Calculated properties

W2C (space group Pbcn) by PBEsol => density of states within about 0.4 eV of the Fermi level 0.478 states/eV per atom
Pt2 Si1 Te1 Y2 (space group R3m), neutral point defect Pt_Te, 24-atom cell by PBE => density of states within about 0.4 eV of the Fermi level 0.331 states/eV per atom